{"compound": "an O vacancy with added N near the interface of amorphous SiO2 on amorphous InGaZnO4", "system": "2.2 Å into the amorphous InGaZnO4 from interface 2", "method": "HSE06 hybrid DFT", "remark": "one site in one model; this method missed its lab check", "A_iso(14N) of the atom with the highest spin population, q = +2 [MHz]": 36.0}
{"compound": "vacant Ga site near the interface of pseudomorphic Al0.25Ga0.75N on GaN(0001)", "system": "6.2 Å into the GaN from interface 1, the Ga face, (0001), of GaN against Al0.25Ga0.75N, at a site bonded to 4 N", "method": "HSE06 hybrid DFT", "remark": "one site in one model; this method missed its lab check", "A_iso(14N) of the atom with the highest spin population, q = -1 [MHz]": 18.8}
{"compound": "Ga vacancy near the HfO2/GaN(0001) interface", "system": "6.1 Å into the GaN from interface 1, the Ga face, (0001), of GaN against HfO2, at a site bonded to 4 N", "method": "HSE06 hybrid DFT", "remark": "one site in one model; this method missed its lab check", "A_iso(14N) of the atom with the highest spin population, q = 0 [MHz]": 12.2}
{"compound": "Ga vacancy near the SiO2 interface on both polar faces of Al0.25Ga0.75N", "system": "5.8 Å into the Al0.25Ga0.75N from interface 1, the metal face, (0001), of Al0.25Ga0.75N against SiO2, at a site bonded to 4 N", "method": "HSE06 hybrid DFT", "remark": "one site in one model; the defect moves or rebonds away from this site; this method missed its lab check", "A_iso(14N) of the atom with the highest spin population, q = +4 [MHz]": 33.6}
{"compound": "interstitial O near the interface of SiO2 on the polar faces of GaN", "system": "3.0 Å into the GaN from interface 1, the Ga face, (0001), of GaN against SiO2, bonded to 4 Ga at charge +2, bonded to 3 Ga + 1 N at charge 0", "method": "HSE06 hybrid DFT", "remark": "one site in one model; the defect moves or rebonds away from this site; this method missed its lab check", "A_iso(14N) of the atom with the highest spin population, q = +1 [MHz]": 35.4}